Crystal, Space group, Case, Functional, Remark, Thermoelectric power at room temperature and a carrier density of 1e+18 cm⁻³ [μV/K], Thermoelectric power at room temperature and a carrier density of 1e+19 cm⁻³ [μV/K], Thermoelectric power at room temperature and a carrier density of 1e+20 cm⁻³ [μV/K], Thermoelectric power at room temperature and a carrier density of 1e+21 cm⁻³ [μV/K]
CsCl-type HfOs, -, electrons in the conduction band, r2SCAN with spin–orbit coupling, "The undoped crystal's own electrons and holes change the coefficient by 10 μV/K or more up to 10²¹ per cm³ at 300 K, up to 10²¹ at 600 K and up to 10²¹ at 900 K, and the second set's often at heavier doping and lower temperature too. Those values, of which some even have their sign reversed, hang on the overlap, and on giving electrons and holes the same relaxation time. HSE06 gives these bands no gap", 4, 4, 5, 4
CaMgIn4S8, R3m, holes, HSE06 with spin–orbit coupling, -, 577, 385, 229, 131
ZnBeS2, "Pmc2_1, No. 26", holes, r2SCAN with spin–orbit coupling, -, 483, 288, 119, 51
AgSc(SeO4)2, "C2/m, No. 12", electrons in the conduction band, r2SCAN with spin–orbit coupling, -, -439, -251, -123, -47
STO, "P4mm, No. 99", holes, HSE06 with spin–orbit coupling, -, 669, 472, 286, 136
scrutinyite (lead(IV) oxide), -, holes, r2SCAN with spin–orbit coupling, "The undoped crystal's own electrons and holes change the coefficient by 10 μV/K or more up to 10²¹ per cm³ at 300 K, up to 10²¹ at 600 K and up to 10²¹ at 900 K, and the second set's often at heavier doping and lower temperature too. Those values, of which some even have their sign reversed, hang on the overlap, and on giving electrons and holes the same relaxation time. r2SCAN can close a real gap", -52, -45, 58, 145
antimony(V) oxide, "C2/c, No. 15", holes, r2SCAN with spin–orbit coupling, "The undoped crystal's own electrons and holes change the coefficient by 10 μV/K or more up to 10¹⁸ per cm³ at 900 K, and the second set's often at heavier doping and lower temperature too. Those values hang on the gap, and on giving electrons and holes the same relaxation time. r2SCAN usually makes a gap too narrow. HSE06 gives these bands a gap of 2.34 eV", 727, 529, 336, 167
magnesium tantalate, "Pbcn, No. 60", holes, HSE06 with spin–orbit coupling, "The holes are so heavy that they may hop rather than move in bands, which the calculation assumes", 744, 546, 352, 181